First-principles data

LDA (VWN) gives WMoS2Se2 (P3m1) (+1.2% biaxial strain in the (0001) plane) (remark: doubtful: it includes the strain energy of another functional's geometry) a strain energy per atom of 10.59 meV per atom.
PET-OMat-S (machine-learned potential) gives monoclinic PdNiSi2 (No. 11) (+4.5% biaxial strain in the (001) plane, other dimensions held) a strain energy per atom of 51.89 meV per atom and a mean in-plane stress σ∥ (positive = tensile) of 12.21 GPa.
PBEsol gives cubic Sr2TiSnO6 (No. 225) (+2% biaxial strain in the (001) plane, other dimensions held) a strain energy per atom of 11.67 meV per atom and a mean in-plane stress σ∥ (positive = tensile) of 7.408 GPa.
PET-OMat-S (machine-learned potential) predicts that Na2NiCoAs2 (P-4m2) (-0.75% biaxial strain in the (110) plane) has a strain energy per atom of 0.456 meV per atom and a mean in-plane stress σ∥ (positive = tensile) of -0.557 GPa.
PBE gives tetragonal Cu6InSn (No. 123) (+1% biaxial strain in the (001) plane, other dimensions held) (remark: doubtful) a strain energy per atom of 1.838 meV per atom.
AM05 gives tetragonal MgZn3O4 (No. 121) (-1.2% biaxial strain in the (001) plane) a strain energy per atom of 0.963 meV per atom and a mean in-plane stress σ∥ (positive = tensile) of -1.079 GPa.
SevenNet-0+D3(BJ) (machine-learned potential) gives MgSn5O6 (P4mm) (+1.6% biaxial strain in the (001) plane, other dimensions held) a strain energy per atom of 4.076 meV per atom and a mean in-plane stress σ∥ (positive = tensile) of 2.246 GPa.
PET-OMat-S (machine-learned potential) predicts that rhombohedral Fe5NiO8 (No. 166) (-0.5% biaxial strain in the (0001) plane) (remark: not the ground state) has a strain energy per atom of 0.451 meV per atom and a mean in-plane stress σ∥ (positive = tensile) of -1.349 GPa.
PET-OMat-S (machine-learned potential) predicts that 4H-SiC (P63mc) (-1.5% biaxial strain in the (0001) plane) has a strain energy per atom of 8.879 meV per atom and a mean in-plane stress σ∥ (positive = tensile) of -9.296 GPa.
rigid-ion Morse (force field) predicts that cubic MgZnAl4O8 (No. 216) (+0.75% biaxial strain in the (001) plane) has a strain energy per atom of 0.691 meV per atom and a mean in-plane stress σ∥ (positive = tensile) of 1.566 GPa.
PBEsol gives β-gallium sesquioxide (No. 12) (+2.4% biaxial strain in the (001) plane) a strain energy per atom of 11.11 meV per atom and a mean in-plane stress σ∥ (positive = tensile) of 7.761 GPa.
PBEsol gives rhombohedral InGa2AlO6 (No. 146) (+1% uniaxial strain along [0001]) a strain energy per atom of 0.708 meV per atom and a σ (uniaxial, tension positive) of 2.537 GPa.
SevenNet-0 (machine-learned potential) gives trigonal HgZnS2 (No. 156) (+2.25% shear strain between [1-100] and [11-20]) a strain energy per atom of 0.628 meV per atom and a shear stress component of 0.380 GPa.
PBEsol predicts that monoclinic SnSiO4 (No. 9) (+2.4% uniaxial strain along [010], other dimensions held) has a strain energy per atom of 1.008 meV per atom and a σ (uniaxial, tension positive) of 1.152 GPa.
PET-MAD-S 1.6 (machine-learned potential) gives B1 columbium carbide (+1.6% biaxial strain in the (001) plane) a strain energy per atom of 9.350 meV per atom and a mean in-plane stress σ∥ (positive = tensile) of 8.421 GPa.
PBEsol gives Mg3As2 (Pn-3m) (+0.8% biaxial strain in the (001) plane) a strain energy per atom of 0.957 meV per atom and a mean in-plane stress σ∥ (positive = tensile) of 0.812 GPa.
PBEsol gives orthorhombic Ba3SrZr2O8 (No. 38) (+3% uniaxial strain along [001], other dimensions held) a strain energy per atom of 8.177 meV per atom and a σ (uniaxial, tension positive) of 5.360 GPa.
optB88-vdW predicts that hexagonal tungsten(IV) sulfide (No. 194) (+3.6% biaxial strain in the (0001) plane) has a strain energy per atom of 40.53 meV per atom and a mean in-plane stress σ∥ (positive = tensile) of 9.240 GPa.
PBE gives trigonal ScAlN2 (No. 156) (+3.6% uniaxial strain along [11-20]) a strain energy per atom of 7.929 meV per atom and a σ (uniaxial, tension positive) of 5.486 GPa.
GFN1-xTB (tight binding) gives FeSi-type cobalt monosilicide (-3% biaxial strain in the (001) plane) a strain energy per atom of 24.52 meV per atom and a mean in-plane stress σ∥ (positive = tensile) of -11.96 GPa.
PET-MAD-S 1.6 (machine-learned potential) predicts that Ba4SrZr5O15 (Cmmm) (+2.25% biaxial strain in the (001) plane, other dimensions held) has a strain energy per atom of 16.64 meV per atom and a mean in-plane stress σ∥ (positive = tensile) of 7.600 GPa.
PBE gives trigonal Pt2TlS3 (No. 164) (-0.75% biaxial strain in the (0001) plane) a strain energy per atom of 0.929 meV per atom and a mean in-plane stress σ∥ (positive = tensile) of -0.828 GPa.
MACE-MPA-0 (machine-learned potential) predicts that SiGe (Cm) (+0.8% biaxial strain in the (010) plane) has a strain energy per atom of 1.388 meV per atom and a mean in-plane stress σ∥ (positive = tensile) of 1.265 GPa.
BLYP gives NiAs-type magnesium telluride (+2% biaxial strain in the (10-10) plane, other dimensions held) a strain energy per atom of 6.618 meV per atom and a mean in-plane stress σ∥ (positive = tensile) of 1.785 GPa.
PBE gives wurtzite indium monoantimonide (+3.6% uniaxial strain along [11-20], other dimensions held) a strain energy per atom of 8.729 meV per atom and a σ (uniaxial, tension positive) of 2.089 GPa.
PBE predicts that monoclinic Sc4InN5 (No. 12) (+0.8% biaxial strain in the (001) plane) has a strain energy per atom of 1.697 meV per atom and a mean in-plane stress σ∥ (positive = tensile) of 3.024 GPa.
EAM (force field) gives Zr2Ni (I4/mcm) (+2.4% biaxial strain in the (001) plane, other dimensions held) a strain energy per atom of 15.95 meV per atom and a mean in-plane stress σ∥ (positive = tensile) of 5.616 GPa.
PBE+D3(BJ) gives trigonal Mg2AsCl (No. 156) (-1.2% biaxial strain in the (0001) plane) a strain energy per atom of 2.263 meV per atom and a mean in-plane stress σ∥ (positive = tensile) of -1.339 GPa.
PBE predicts that rhombohedral Sn3Ge3N8 (No. 146) (+1.6% biaxial strain in the (0001) plane) has a strain energy per atom of 5.157 meV per atom and a mean in-plane stress σ∥ (positive = tensile) of 3.999 GPa.
PET-OMat-S (machine-learned potential) predicts that WMoN2 (P3m1) (+1% biaxial strain in the (0001) plane) has a strain energy per atom of 4.606 meV per atom and a mean in-plane stress σ∥ (positive = tensile) of 7.119 GPa.
PET-MAD-S 1.6 (machine-learned potential) gives AgZn2InSe4 (Pm) (-1.2% biaxial strain in the (001) plane) a strain energy per atom of 1.851 meV per atom and a mean in-plane stress σ∥ (positive = tensile) of -0.977 GPa.
MACE-MPA-0 (machine-learned potential) predicts that orthorhombic iron monoboride (No. 62) (-2.4% uniaxial strain along [010]) has a strain energy per atom of 3.865 meV per atom and a σ (uniaxial, tension positive) of -6.559 GPa.